Relaxed structures from a DFT study of these cases:
- (cyclopentadienyl)tris(dimethylamido)hafnium adsorbed on a full inhibitor layer of octylphosphonic acid (bound by OctPO3H2 + NH2* → PC8H18O3* + NH3; 4.3 per nm²) on amorphous Si3N4 with 4.3 NH2 and 4.3 NH per nm²
- the reaction [C8H17O3P]H* + HfCp(NMe2)3 → [C8H17O3P]Hf(C5H5)(NMe2)2* + HNMe2 (HfCp(NMe2)3 = (cyclopentadienyl)tris(dimethylamido)hafnium) at a full inhibitor layer of octylphosphonic acid (bound by OctPO3H2 + NH2* → PC8H18O3* + NH3; 4.3 per nm²) on amorphous Si3N4 with 4.3 NH2 and 4.3 NH per nm²
- the reaction N-H* + HfCp(NMe2)3 → N-Hf(C5H5)(NMe2)2* + HNMe2 (HfCp(NMe2)3 = (cyclopentadienyl)tris(dimethylamido)hafnium) at a full inhibitor layer of octylphosphonic acid (bound by OctPO3H2 + NH2* → PC8H18O3* + NH3; 4.3 per nm²) on amorphous Si3N4 with 4.3 NH2 and 4.3 NH per nm²
- (cyclopentadienyl)tris(dimethylamido)hafnium adsorbed on a full inhibitor layer of octylphosphonic acid (bound by OctPO3H2 + NH2* → PC8H18O3* + NH3; 4.3 per nm²), less one molecule per cell, on amorphous Si3N4 with 4.3 NH2 and 4.3 NH per nm²
- the reaction [C8H17O3P]H* + HfCp(NMe2)3 → [C8H17O3P]Hf(C5H5)(NMe2)2* + HNMe2 (HfCp(NMe2)3 = (cyclopentadienyl)tris(dimethylamido)hafnium) at a full inhibitor layer of octylphosphonic acid (bound by OctPO3H2 + NH2* → PC8H18O3* + NH3; 4.3 per nm²), less one molecule per cell, on amorphous Si3N4 with 4.3 NH2 and 4.3 NH per nm²
- the reaction N-H* + HfCp(NMe2)3 → N-Hf(C5H5)(NMe2)2* + HNMe2 (HfCp(NMe2)3 = (cyclopentadienyl)tris(dimethylamido)hafnium) at a full inhibitor layer of octylphosphonic acid (bound by OctPO3H2 + NH2* → PC8H18O3* + NH3; 4.3 per nm²), less one molecule per cell, on amorphous Si3N4 with 4.3 NH2 and 4.3 NH per nm²

They can include metastable forms and reference structures, such as a clean host or a free molecule. Learned potentials proposed many of the starting structures, and made any amorphous part.

A slab (C43H115HfN45O12P4Si31), relaxed in r2SCAN+rVV10 with the first 39 atoms held:
251
Lattice="10.7284 0 0 0.5929 10.8538 0 0 0 35" pbc="T T F"
H 2.188 4.547 6
H 5.754 2.33 6.18
H 10.494 4.261 6.169
H 3.997 7.335 6.398
H 6.981 8.052 6.418
H 3.483 2.948 6.589
H 6.258 10.457 6.727
H 5.228 4.859 6.786
Si 1.007 4.577 6.898
H 1.956 8.568 7.009
H 10.335 1.802 7.178
N 3.734 6.919 7.282
Si 5.192 1.868 7.478
N 3.711 2.662 7.536
N 8.811 6.255 7.483
H 2.967 10.382 7.474
N 5.474 0.144 7.553
H 8.732 0.884 7.606
H 11.187 8.916 7.608
N 0.959 6.191 7.706
Si 7.428 7.49 7.714
N 8.138 0.096 7.828
Si 4.791 5.75 7.882
Si 2.231 7.385 7.867
N 10.335 8.554 8.019
N 1.193 3.546 8.275
Si 10.277 6.88 8.401
N 3.258 10.443 8.433
Si 10.619 2.415 8.501
N 6.178 6.616 8.522
Si 6.697 0.455 8.707
N 6.376 2.136 8.839
Si 2.889 3.427 8.774
Si 9.291 9.658 8.783
Si 8.696 4.95 8.914
N 7.897 8.588 8.904
N 9.094 3.269 8.985
N 3.942 4.813 9.137
N 2.371 7.853 9.543
Si 2.256 0.791 9.618
N 0.537 1.144 9.559
Si 3.486 9.254 9.626
Si 7.485 3.039 9.847
N 9.8 5.964 9.795
N 7.274 4.748 9.887
N 3.082 2.253 9.989
N 4.98 8.649 10.034
Si 6.638 8.916 10.037
Si 6.419 6.202 10.218
N 7.098 10.529 10.333
N 9.632 10.535 10.309
Si 3.942 5.07 10.834
N 3.38 10.535 10.82
Si 10.493 0.316 10.89
Si 1.982 7.037 11.082
N 7.02 7.596 11.11
N 5 6.289 11.213
N 2.304 5.327 11.258
N 7.75 2.497 11.481
Si 10.026 5.757 11.467
Si 8.409 10.333 11.503
Si 3.666 2.455 11.611
Si 4.722 7.931 11.644
N 0.926 9.717 11.604
N 4.668 3.787 11.654
N 0.397 7.065 11.734
N 10.53 4.135 11.858
N 4.742 1.242 12.147
N 3.024 7.977 12.126
N 10.465 1.39 12.267
Si 9.397 2.806 12.329
Si 10.606 8.572 12.322
N 8.953 8.855 12.342
Si 4.379 10.705 12.256
Si 1.456 4.259 12.363
Si 6.431 1.736 12.515
N 2.214 2.708 12.544
N 8.739 6.052 12.547
H 4.797 4.131 12.619
Si 7.901 7.509 12.556
N 5.235 9.269 12.642
Si 2.186 9.386 12.71
N 7.368 0.367 12.862
Si 1.274 1.417 13.186
H 8.561 5.316 13.234
N 2.903 10.836 13.294
H 5.415 9.137 13.636
N 0.882 8.713 13.85
H 7.92 10.793 13.778
O 6.204 2.576 13.917
N 8.959 3.315 13.896
O 1.486 4.97 13.876
O 7.031 7.582 13.93
O 4.04 5.138 14.042
H 1.08 7.836 14.322
H 8.163 2.919 14.373
H 9.724 3.493 14.534
H 0.649 9.433 14.596
O 0.849 1.801 14.729
P 2.785 5.091 14.826
H 2.723 7.4 15.129
O 4.079 1.924 15.198
P 5.598 1.952 15.288
H 9.359 7.759 15.392
H 8.875 9.457 15.394
O 6.235 0.609 15.52
P 7.034 7.886 15.509
H 3.278 3.121 15.574
O 5.997 9.066 15.621
H 6.331 10.036 15.616
O 2.689 3.918 15.85
C 2.479 6.565 15.793
O 11.279 10.519 15.814
H 3.022 1.009 15.913
C 8.695 8.489 15.873
P 0.801 0.872 16.022
H 5.766 4.165 16.077
H 1.417 6.62 16.066
O 6.665 6.696 16.285
O 2.277 0.527 16.397
C 6.107 3.197 16.462
H 7.201 3.233 16.467
H 4.414 6.583 16.744
C 3.363 6.689 17.035
H 3.268 8.841 16.969
H 9.894 2.257 17.051
C 0.191 1.962 17.297
H 0.821 2.858 17.259
C 9.012 8.564 17.372
H 10.099 8.636 17.481
H 8.766 10.681 17.635
H 3.132 5.877 17.731
C 3.152 8.04 17.708
H 4.485 2.717 17.797
C 5.556 2.937 17.865
H 8.695 7.631 17.85
H 7.293 9.774 17.899
H 2.118 8.108 18.076
C 8.376 9.756 18.079
H 7.758 4.584 18.152
H 6.032 2.042 18.283
H 5.29 5.012 18.344
H 5.139 8.332 18.471
H 10.223 0.523 18.746
C 0.263 1.299 18.674
H 1.224 0.786 18.78
C 5.757 4.129 18.796
C 4.113 8.295 18.859
H 3.877 10.419 18.884
C 7.215 4.456 19.094
H 6.912 6.559 19.352
H 7.677 3.611 19.624
H 4.086 7.447 19.558
C 3.789 9.59 19.595
C 8.622 9.745 19.585
H 9.895 2.842 19.721
H 5.223 3.931 19.731
C 10.84 2.292 19.819
H 0.911 3.043 19.752
H 9.687 9.575 19.794
H 6.579 0.448 19.893
C 7.374 5.735 19.912
H 2.738 9.568 19.916
H 8.231 1.004 19.966
H 3.013 1.535 20.021
H 8.439 5.986 20.003
H 8.096 8.889 20.027
C 7.574 0.177 20.266
H 4.744 1.656 20.293
H 5.725 9.881 20.46
C 3.783 1.525 20.795
C 4.684 9.835 20.8
H 10.086 0.868 21.236
H 1.098 1.022 21.236
C 0.17 1.6 21.172
H 5.698 5.406 21.239
H 1.511 5.183 21.339
C 6.762 5.667 21.305
H 3.621 2.396 21.436
H 3.06 7.372 21.42
H 6.439 7.775 21.461
H 4.629 8.969 21.472
C 3.76 0.236 21.606
C 1.206 6.163 21.671
C 2.018 7.324 21.7
C 7.52 0.088 21.787
H 7.235 4.856 21.88
H 6.288 1.84 22.003
H 2.774 0.112 22.07
C 10.649 6.514 22.129
C 6.886 6.979 22.066
H 7.37 10.187 22.077
H 7.993 2.131 22.25
H 9.814 5.838 22.243
H 7.944 7.245 22.163
C 1.224 8.4 22.164
H 9.075 10.575 22.168
H 9.901 3.154 22.275
H 0.921 3.257 22.327
H 1.55 9.42 22.308
H 4.467 0.319 22.439
C 10.814 2.548 22.357
C 10.658 7.896 22.437
C 7.189 1.416 22.459
H 2.958 4.376 22.605
H 9.831 8.469 22.83
H 5.15 6.735 23.347
C 6.222 6.935 23.432
H 4.509 4.315 23.455
C 3.415 4.347 23.594
H 10.1 1.001 23.673
C 10.823 1.829 23.699
H 3.872 8.604 23.849
H 1.078 1.365 23.858
C 6.988 1.291 23.964
H 6.65 6.138 24.047
H 6.344 7.874 23.979
H 3.129 3.391 24.066
Hf 1.513 6.885 24.118
H 6.158 0.617 24.192
H 8.935 6.807 24.225
H 7.881 0.887 24.449
H 6.768 2.257 24.424
N 3.019 5.488 24.392
H 3.289 10.153 24.487
H 9.492 3.169 24.703
C 3.468 9.095 24.741
C 10.492 2.747 24.867
H 0.454 3.599 24.867
C 9.238 6.424 25.197
N 2.259 8.442 25.195
H 8.803 5.419 25.319
N 10.674 6.399 25.326
H 4.838 5.4 25.468
H 4.259 9.072 25.508
C 3.754 5.462 25.648
H 8.777 7.064 25.966
H 1.451 10.196 26.049
H 9.881 1.161 26.215
C 10.536 2.038 26.212
H 3.565 6.366 26.231
H 3.482 4.59 26.265
C 1.673 9.151 26.31
H 0.819 1.694 26.441
C 11.047 5.911 26.643
H 0.743 8.675 26.622
H 10.667 4.895 26.819
H 1.404 5.882 26.768
H 10.216 2.689 27.028
H 2.355 9.174 27.176
H 10.641 6.555 27.438

A slab (C32H92N42O12P4Si31), relaxed in r2SCAN+rVV10 with the first 39 atoms held:
213
Lattice="10.7284 0 0 0.5929 10.8538 0 0 0 32.5" pbc="T T F"
H 2.188 4.547 6
H 5.754 2.33 6.18
H 10.494 4.261 6.169
H 3.997 7.335 6.398
H 6.981 8.052 6.418
H 3.483 2.948 6.589
H 6.258 10.457 6.727
H 5.228 4.859 6.786
Si 1.007 4.577 6.898
H 1.956 8.568 7.009
H 10.335 1.802 7.179
N 3.734 6.919 7.282
Si 5.192 1.868 7.478
N 3.711 2.662 7.536
N 8.811 6.255 7.483
H 2.967 10.382 7.474
N 5.474 0.144 7.553
H 8.732 0.884 7.606
H 11.187 8.916 7.608
N 0.959 6.191 7.706
Si 7.428 7.49 7.714
N 8.138 0.096 7.828
Si 4.791 5.75 7.882
Si 2.231 7.385 7.867
N 10.335 8.554 8.019
N 1.193 3.546 8.275
Si 10.277 6.88 8.401
N 3.258 10.443 8.433
Si 10.619 2.415 8.501
N 6.178 6.616 8.522
Si 6.697 0.455 8.707
N 6.376 2.136 8.839
Si 2.889 3.427 8.774
Si 9.291 9.658 8.783
Si 8.696 4.95 8.914
N 7.897 8.588 8.904
N 9.094 3.269 8.985
N 3.942 4.813 9.137
N 2.371 7.853 9.543
Si 2.257 0.791 9.619
N 0.538 1.143 9.556
Si 3.484 9.255 9.628
Si 7.484 3.038 9.849
N 9.802 5.964 9.795
N 7.274 4.748 9.887
N 3.086 2.252 9.987
N 4.978 8.651 10.033
Si 6.636 8.918 10.033
Si 6.417 6.202 10.215
N 7.097 10.53 10.333
N 9.631 10.532 10.309
Si 3.943 5.071 10.834
N 3.378 10.535 10.825
Si 10.491 0.316 10.886
Si 1.985 7.038 11.083
N 7.015 7.597 11.102
N 5.001 6.29 11.213
N 2.307 5.329 11.261
N 7.747 2.498 11.484
Si 10.031 5.755 11.466
Si 8.407 10.329 11.503
Si 3.67 2.457 11.609
Si 4.726 7.932 11.645
N 0.926 9.719 11.603
N 4.673 3.789 11.653
N 0.401 7.065 11.738
N 10.535 4.137 11.862
N 3.027 7.981 12.124
N 4.743 1.245 12.153
N 10.463 1.391 12.261
Si 9.397 2.808 12.326
Si 10.608 8.573 12.321
N 8.952 8.848 12.336
Si 4.38 10.71 12.263
Si 1.462 4.262 12.369
Si 6.431 1.735 12.527
N 2.22 2.71 12.541
N 8.739 6.049 12.541
Si 7.897 7.503 12.543
H 4.8 4.132 12.619
N 5.235 9.274 12.642
Si 2.19 9.391 12.706
N 7.363 0.358 12.863
Si 1.274 1.421 13.178
H 8.548 5.306 13.216
N 2.902 10.841 13.303
H 5.461 9.142 13.625
N 0.893 8.72 13.848
H 7.951 10.806 13.79
O 6.209 2.561 13.935
N 8.954 3.323 13.888
O 1.496 4.968 13.885
O 6.994 7.565 13.899
O 4.05 5.137 14.043
H 1.089 7.846 14.329
H 8.154 2.938 14.368
H 9.714 3.522 14.524
H 0.669 9.448 14.586
O 0.836 1.847 14.7
P 2.8 5.075 14.834
H 9.398 7.566 15.012
H 2.698 7.378 15.165
H 9.042 9.285 15.228
O 4.136 1.879 15.29
P 5.654 1.942 15.338
P 7.145 7.819 15.485
O 6.345 0.623 15.571
H 3.317 3.103 15.589
C 8.877 8.289 15.653
O 6.196 9.046 15.718
H 6.521 10.017 15.685
O 2.707 3.888 15.84
C 2.498 6.531 15.829
O 0.587 10.551 15.792
P 0.687 0.992 16.031
H 2.916 1.129 16.083
H 5.817 4.177 16.087
H 1.446 6.562 16.139
O 6.782 6.631 16.265
H 7.281 3.275 16.425
C 6.188 3.22 16.471
O 2.124 0.831 16.62
H 10.594 3.098 16.73
H 4.47 6.54 16.705
H 3.32 8.808 16.906
H 9.427 1.787 16.957
C 3.433 6.665 17.036
H 10.546 8.327 16.969
C 10.472 2.077 17.107
C 9.46 8.214 17.061
H 9.266 7.222 17.482
H 8.886 10.247 17.471
C 3.272 8.036 17.686
H 3.223 5.866 17.755
H 4.631 2.843 17.905
C 5.718 2.983 17.906
C 8.954 9.293 18.009
H 8.028 4.681 18.099
H 2.271 8.121 18.133
H 5.319 8.295 18.244
H 6.152 2.05 18.287
H 7.939 9.051 18.346
H 2.116 2.851 18.354
H 5.61 5.061 18.458
H 3.912 10.45 18.519
C 0.136 2.032 18.589
H 0.871 4.046 18.663
C 4.337 8.356 18.727
C 6.068 4.14 18.837
H 10.873 9.757 18.827
H 0.465 1.026 18.869
C 1.216 3.042 18.947
C 7.558 4.379 19.042
H 9.976 2.24 19.191
C 9.888 9.45 19.201
C 4.143 9.746 19.327
H 8.035 3.439 19.356
H 6.2 10.35 19.407
H 4.334 7.597 19.521
H 9.825 6.027 19.571
H 8.577 0.546 19.736
H 10.039 8.474 19.677
H 5.619 3.941 19.816
H 7.378 6.397 19.763
H 4.142 1.467 19.959
H 3.261 9.742 19.983
C 7.812 5.447 20.1
C 5.349 10.27 20.095
H 3.508 3.882 20.178
C 9.404 10.451 20.238
C 1.558 3.026 20.427
C 9.281 5.648 20.447
H 2.256 5.055 20.522
C 4.499 0.777 20.733
H 6.54 1.511 20.714
H 1.906 2.025 20.708
H 9.733 4.676 20.684
H 8.459 10.105 20.673
C 2.616 4.054 20.792
H 0.067 0.101 20.906
H 5.649 9.552 20.87
H 0.651 3.207 21.019
H 7.271 5.17 21.015
H 0.774 7.239 21.126
C 10.416 10.704 21.349
C 5.72 1.367 21.422
H 9.012 7.553 21.412
H 3.678 0.682 21.455
C 9.49 6.59 21.627
H 9.251 1.885 21.731
H 5.503 2.337 21.877
H 10.576 9.778 21.913
H 4.917 4.97 21.967
C 10.958 6.8 21.968
H 6.084 0.704 22.211
H 0.71 5.849 22.207
C 9.416 0.964 22.305
C 3.006 4.035 22.263
H 3.634 6.083 22.384
H 3.394 3.041 22.522
H 8.966 6.183 22.5
C 4.042 5.093 22.616
H 8.45 0.718 22.76
H 11.086 7.462 22.827
H 2.113 4.177 22.884
H 0.688 1.482 22.96
C 10.45 1.213 23.394
H 10.6 0.317 24.002
H 10.148 2.021 24.062
C 4.473 5.041 24.075
H 4.912 4.07 24.318
H 5.214 5.809 24.305
H 3.62 5.191 24.74

A slab (C32H92N42O12P4Si31), relaxed in r2SCAN+rVV10 with the first 39 atoms held:
213
Lattice="10.7284 0 0 0.5929 10.8538 0 0 0 32.5" pbc="T T F"
H 2.188 4.547 6
H 5.754 2.33 6.18
H 10.494 4.261 6.169
H 3.997 7.335 6.398
H 6.981 8.052 6.418
H 3.483 2.948 6.589
H 6.258 10.457 6.727
H 5.228 4.859 6.786
Si 1.007 4.577 6.898
H 1.956 8.568 7.009
H 10.335 1.802 7.179
N 3.734 6.919 7.282
Si 5.192 1.868 7.478
N 3.711 2.662 7.536
N 8.811 6.255 7.483
H 2.967 10.382 7.474
N 5.474 0.144 7.553
H 8.732 0.884 7.606
H 11.187 8.916 7.608
N 0.959 6.191 7.706
Si 7.428 7.49 7.714
N 8.138 0.096 7.828
Si 4.791 5.75 7.882
Si 2.231 7.385 7.867
N 10.335 8.554 8.019
N 1.193 3.546 8.275
Si 10.277 6.88 8.401
N 3.258 10.443 8.433
Si 10.619 2.415 8.501
N 6.178 6.616 8.522
Si 6.697 0.455 8.707
N 6.376 2.136 8.839
Si 2.889 3.427 8.774
Si 9.291 9.658 8.783
Si 8.696 4.95 8.914
N 7.897 8.588 8.904
N 9.094 3.269 8.985
N 3.942 4.813 9.137
N 2.371 7.853 9.543
Si 2.26 0.794 9.618
N 0.541 1.147 9.558
Si 3.484 9.257 9.628
N 9.804 5.958 9.792
Si 7.487 3.036 9.853
N 7.273 4.747 9.887
N 3.085 2.258 9.995
N 4.978 8.651 10.036
Si 6.637 8.914 10.034
Si 6.415 6.2 10.216
N 7.095 10.529 10.33
N 9.635 10.549 10.303
Si 3.939 5.071 10.834
N 3.384 10.541 10.819
Si 10.501 0.315 10.889
Si 1.976 7.036 11.081
N 7.021 7.592 11.098
N 4.996 6.291 11.214
N 2.299 5.323 11.258
N 7.754 2.498 11.491
Si 10.026 5.751 11.463
Si 8.409 10.351 11.493
Si 3.669 2.451 11.62
Si 4.71 7.934 11.644
N 0.928 9.712 11.597
N 4.664 3.79 11.659
N 0.392 7.063 11.733
N 10.527 4.133 11.872
N 3.014 7.972 12.128
N 4.745 1.24 12.166
N 10.477 1.383 12.273
Si 9.403 2.793 12.335
Si 10.599 8.574 12.314
N 8.948 8.861 12.314
Si 4.384 10.696 12.258
Si 1.457 4.255 12.365
Si 6.437 1.737 12.545
N 8.731 6.047 12.53
Si 7.908 7.515 12.534
N 2.219 2.706 12.563
H 4.809 4.134 12.619
N 5.221 9.255 12.662
Si 2.178 9.38 12.717
N 7.39 0.376 12.872
Si 1.281 1.407 13.202
H 8.55 5.33 13.23
N 2.905 10.827 13.294
H 5.185 9.079 13.681
H 7.95 10.681 13.725
N 0.862 8.713 13.846
O 6.21 2.61 13.924
N 8.999 3.27 13.932
O 1.491 4.977 13.876
O 7.082 7.532 13.936
O 4.046 5.176 14.072
H 1.053 7.835 14.321
H 8.366 2.69 14.465
H 9.816 3.484 14.492
H 0.624 9.432 14.594
O 0.875 1.767 14.76
P 2.778 5.109 14.834
H 2.693 7.412 15.153
O 4.165 1.946 15.312
P 6.809 8.291 15.31
O 7.759 9.526 15.266
P 5.673 2.132 15.375
O 5.367 8.603 15.438
H 3.295 3.135 15.595
H 7.38 10.461 15.57
O 6.471 0.95 15.836
O 2.689 3.926 15.848
C 2.444 6.572 15.809
O 11.289 10.482 15.825
H 3.065 0.938 15.944
P 0.835 0.814 16.043
H 5.523 4.413 15.99
H 7.588 6.184 16.033
H 1.38 6.617 16.071
H 7.145 3.768 16.203
O 2.311 0.432 16.368
C 6.085 3.557 16.379
C 7.455 7.141 16.544
H 9.468 7.963 16.538
H 4.362 6.608 16.755
H 10.441 2.716 16.864
H 3.227 8.85 16.892
C 3.317 6.719 17.056
H 6.66 6.993 17.276
C 8.734 7.587 17.259
C 0.224 1.885 17.359
H 9.184 6.715 17.749
C 3.13 8.098 17.68
H 2.202 2.663 17.758
H 3.09 5.922 17.771
H 7.945 9.507 17.831
H 10.185 1.321 17.897
C 5.839 3.348 17.875
H 4.778 3.137 18.054
H 2.111 8.191 18.08
H 6.397 2.47 18.217
H 10.411 9.552 18.246
C 1.296 2.42 18.315
H 0.571 4.433 18.298
H 7.288 4.85 18.349
H 5.633 5.426 18.343
C 8.457 8.66 18.304
H 5.154 8.284 18.35
H 4.087 10.535 18.442
C 6.266 4.586 18.652
C 4.147 8.417 18.765
H 1.576 1.638 19.029
C 0.839 3.674 19.047
C 9.71 9.172 18.999
H 7.761 8.256 19.05
C 4.024 9.844 19.289
H 2.848 4.339 19.414
H 8.315 0.249 19.488
H 10.22 8.341 19.508
H 10.653 3.47 19.62
H 4.055 7.706 19.597
H 1.422 6.326 19.706
H 3.026 9.989 19.725
H 6.08 10.095 19.862
H 0.052 0.254 20.049
H 4.359 1.477 20.036
C 1.905 4.25 19.969
C 9.392 10.265 20.01
C 6.233 4.489 20.17
C 5.087 10.204 20.317
H 7.715 6.012 20.401
H 6.073 6.619 20.431
H 6.874 3.664 20.507
H 5.219 4.252 20.515
C 1.525 5.611 20.534
H 8.651 9.892 20.729
H 2.105 3.55 20.79
C 6.711 5.799 20.789
C 10.611 10.773 20.765
C 4.348 0.764 20.868
H 0.534 5.549 21.004
H 3.535 6.126 21.115
H 2.248 8.236 21.101
H 5.052 9.489 21.15
H 9.239 1.879 21.173
H 3.364 0.864 21.342
H 11.066 9.942 21.319
H 6.428 1.072 21.398
C 2.524 6.157 21.545
H 8.988 7.419 21.532
C 9.704 1.055 21.728
H 0.96 1.915 21.744
C 5.442 1.12 21.867
C 2.21 7.582 21.98
H 5.315 2.127 22.27
C 6.733 5.822 22.311
H 1.177 7.628 22.346
H 2.552 5.5 22.425
H 8.953 0.719 22.452
C 0.212 1.559 22.457
H 6.736 7.968 22.486
C 8.787 7.319 22.6
H 5.444 0.42 22.708
H 7.321 4.974 22.683
H 5.712 5.674 22.684
H 4.199 8.021 22.718
C 7.301 7.119 22.888
H 0.673 0.76 23.043
H 9.37 6.469 22.967
C 3.16 8.1 23.05
H 10.709 2.383 23.135
H 9.168 8.219 23.088
H 2.967 9.147 23.291
H 7.142 7.13 23.97
H 3.067 7.52 23.972

A slab (C43H115HfN45O12P4Si31), relaxed in r2SCAN+rVV10 with the first 39 atoms held:
251
Lattice="10.7284 0 0 0.5929 10.8538 0 0 0 35" pbc="T T F"
H 2.188 4.547 6
H 5.754 2.33 6.18
H 10.494 4.261 6.169
H 3.997 7.335 6.398
H 6.981 8.052 6.418
H 3.483 2.948 6.589
H 6.258 10.457 6.727
H 5.228 4.859 6.786
Si 1.007 4.577 6.898
H 1.956 8.568 7.009
H 10.335 1.802 7.178
N 3.734 6.919 7.282
Si 5.192 1.868 7.478
N 3.711 2.662 7.536
N 8.811 6.255 7.483
H 2.967 10.382 7.474
N 5.474 0.144 7.553
H 8.732 0.884 7.606
H 11.187 8.916 7.608
N 0.959 6.191 7.706
Si 7.428 7.49 7.714
N 8.138 0.096 7.828
Si 4.791 5.75 7.882
Si 2.231 7.385 7.867
N 10.335 8.554 8.019
N 1.193 3.546 8.275
Si 10.277 6.88 8.401
N 3.258 10.443 8.433
Si 10.619 2.415 8.501
N 6.178 6.616 8.522
Si 6.697 0.455 8.707
N 6.376 2.136 8.839
Si 2.889 3.427 8.774
Si 9.291 9.658 8.783
Si 8.696 4.95 8.914
N 7.897 8.588 8.904
N 9.094 3.269 8.985
N 3.942 4.813 9.137
N 2.371 7.853 9.543
Si 2.247 0.792 9.627
N 0.528 1.144 9.57
Si 3.48 9.259 9.632
Si 7.485 3.036 9.844
N 9.81 5.958 9.789
N 7.273 4.747 9.886
N 3.072 2.257 9.998
N 4.974 8.66 10.048
Si 6.633 8.916 10.027
Si 6.414 6.201 10.209
N 7.102 10.524 10.333
N 9.64 10.512 10.314
Si 3.947 5.068 10.837
N 3.358 10.533 10.836
Si 10.488 0.319 10.912
Si 1.987 7.029 11.081
N 7.032 7.589 11.07
N 5 6.294 11.213
N 2.309 5.321 11.26
N 7.753 2.484 11.467
Si 10.043 5.744 11.456
Si 8.411 10.312 11.501
Si 3.662 2.448 11.624
N 0.91 9.716 11.641
N 4.659 3.788 11.671
N 0.404 7.056 11.736
Si 4.71 7.935 11.655
N 10.554 4.135 11.857
N 4.753 1.234 12.127
N 3.011 7.971 12.133
N 10.459 1.389 12.294
Si 9.404 2.81 12.311
Si 10.599 8.55 12.317
Si 4.377 10.709 12.277
Si 1.475 4.256 12.383
N 8.95 8.83 12.352
Si 6.449 1.716 12.519
N 8.755 6.04 12.527
Si 7.9 7.482 12.506
N 2.214 2.694 12.579
H 4.786 4.136 12.637
N 5.209 9.262 12.674
Si 2.197 9.394 12.707
N 7.377 0.341 12.852
H 8.473 5.258 13.125
Si 1.261 1.417 13.265
N 2.894 10.832 13.318
H 5.2 9.077 13.684
N 8.918 3.414 13.831
O 6.926 7.452 13.8
H 8.078 10.84 13.793
O 1.556 4.989 13.89
N 0.887 8.684 13.881
O 6.243 2.498 13.957
O 4.119 5.099 14.107
H 9.686 3.837 14.335
H 1.094 7.815 14.37
H 8.413 2.796 14.454
H 0.552 9.377 14.553
O 0.845 1.754 14.803
P 2.858 4.897 14.866
O 4.059 1.722 15.03
P 5.558 1.794 15.245
H 3.354 2.699 15.322
P 6.703 7.86 15.317
O 6.187 0.467 15.512
O 5.284 8.217 15.518
O 9.249 1.154 15.589
O 2.717 3.588 15.648
H 8.108 5.985 15.577
O 7.734 8.998 15.617
H 7.332 9.94 15.62
H 2.826 7.133 15.726
H 10.846 4.124 15.845
P 10.546 1.73 16.026
H 6.446 5.687 16.015
C 2.582 6.146 16.135
H 5.507 3.935 16.235
C 7.273 6.388 16.16
H 2.805 10.585 16.182
H 1.524 6.115 16.42
H 9.927 9.665 16.52
C 5.896 2.965 16.555
C 10.45 3.466 16.622
H 4.516 10.383 16.576
H 6.981 3.047 16.677
H 9.38 3.678 16.723
H 3.407 9.072 16.926
C 3.499 10.157 16.898
H 4.491 6.161 17.126
O 0.501 0.957 17.162
H 1.357 8.205 17.266
C 3.472 5.846 17.36
H 3.494 4.765 17.516
C 10.162 9.298 17.507
C 7.676 6.509 17.627
H 4.145 2.52 17.716
H 8.704 6.878 17.683
H 8.657 1.438 17.761
H 1.471 4.018 17.758
C 5.234 2.506 17.853
C 0.565 8.549 17.909
H 5.518 1.465 18.045
C 0.438 3.727 17.958
H 7.689 5.498 18.05
H 2.798 0.847 18.173
H 6.958 8.445 18.221
N 3.234 10.696 18.254
H 5.755 7.191 18.374
H 0.484 2.792 18.511
C 6.818 7.4 18.517
H 3.045 7.599 18.532
H 10.612 5.761 18.552
C 2.971 6.513 18.635
H 1.906 6.29 18.725
C 9.39 9.567 18.654
H 8.478 10.142 18.669
C 8.544 1.772 18.794
H 8.463 2.867 18.788
H 5.269 10.342 18.765
H 5.234 4.373 18.915
H 9.411 4.546 18.902
C 10.489 4.726 18.894
Hf 0.839 10.776 18.968
H 7.569 1.391 19.146
C 5.615 3.36 19.051
H 6.7 3.458 19.091
H 4.132 9.083 19.242
C 4.263 10.16 19.16
C 0.487 8.364 19.312
N 9.614 1.332 19.656
C 10.043 9.002 19.772
C 3.657 6.084 19.928
H 4.737 6.238 19.859
H 1.208 7.862 19.93
C 7.22 7.213 19.976
H 8.313 7.175 20.027
H 3.515 5.006 20.069
H 1.936 1.773 20.2
H 4.176 10.592 20.153
C 0.278 4.554 20.319
H 6.877 6.23 20.328
H 5.322 1.696 20.378
C 5.133 2.779 20.373
H 1.351 4.778 20.358
H 4.045 2.893 20.465
H 7.031 9.28 20.532
H 10.915 3.495 20.574
H 9.717 9.079 20.799
N 1.695 10.789 20.842
C 6.73 8.298 20.923
C 9.202 1.525 21.025
H 3.293 7.894 21.047
H 5.634 8.312 20.956
C 1.806 1.173 21.111
H 8.979 2.584 21.23
H 10.4 6.442 21.184
C 3.144 6.814 21.166
H 8.27 0.968 21.255
H 9.199 5.176 21.308
H 2.062 6.665 21.264
C 10.278 5.369 21.378
H 2.808 1.002 21.536
H 6.904 3.248 21.462
C 5.826 3.398 21.577
H 5.667 4.482 21.577
H 9.965 1.199 21.729
H 1.265 1.815 21.826
H 1.136 9.042 21.87
C 1.608 10.009 22.049
C 7.278 8.14 22.335
H 8.374 8.1 22.297
H 4.891 6.449 22.372
C 3.802 6.349 22.458
H 2.606 9.819 22.474
H 3.607 5.276 22.594
H 6.968 7.17 22.747
C 10.755 5.045 22.789
H 1.12 5.142 22.837
H 7.138 10.22 22.844
H 1.03 10.525 22.835
H 5.483 1.728 22.887
C 5.36 2.819 22.906
H 4.283 3 23.017
H 10.54 3.991 23.008
H 8.124 3.449 23.312
C 6.851 9.255 23.28
H 5.756 9.269 23.352
H 10.355 6.975 23.645
H 3.579 8.167 23.577
H 2.234 7.062 23.746
C 3.328 7.107 23.69
H 9.035 5.837 23.806
C 10.126 5.923 23.862
H 7.711 1.933 24.113
C 6.098 3.387 24.116
H 5.992 4.478 24.121
C 7.578 3.019 24.154
H 8.554 9.149 24.615
C 7.462 9.118 24.668
H 5.615 3.03 25.032
C 3.936 6.574 24.979
H 5.026 6.656 24.957
H 8.052 3.38 25.069
H 3.691 5.518 25.121
H 7.184 8.165 25.126
C 10.6 5.573 25.265
H 7.137 9.917 25.336
H 0.955 5.688 25.353
H 10.36 4.535 25.508
H 3.579 7.123 25.852
H 10.136 6.21 26.02
